DFT results

Formula & Method & Result \\
\hline
SiH(NH2) insertion step at the H3Si–PH2 bond & OrbMol (a learned potential, on PBE0 structures) & BE of the complex 9.49 kJ/mol; E(TS) − E(separated reactants) for insertion 67.16 kJ/mol; ΔrE -142.26 kJ/mol \\
Ga_Si at the a-Ti0.50(Si,Ge)0.50/Si0.5Ge0.5 interface (wide sample 3, layer 5, site 3, nearest neighbors: 1 Ge, 3 Si) & r2SCAN & volume increase due to the dopant 1.55 Å^3; energy remaining after the dopant is removed 0.00053 eV; magnitude of the residual volume change ΔV_res after dopant removal 0.16 Å^3 \\
a-SiO2 model A O diffusion path O→Si⁴⁺→O (site 123, θ(Si-O-Si) = 155° and 147°) & r2SCAN (VASP, on a learned potential's structure) & ΔE of the hop 0.0482 eV; energy barrier for the hop 1.64 eV \\
a Σ17(410) grain boundary in Cu with its roomy atom taken out & r2SCAN & segregation energy per point defect 0.0693 eV; γGB 1.74 J/m^2; excess volume per unit grain boundary area 0.810 Å; resistance-area product 0.2661 fΩ m² \\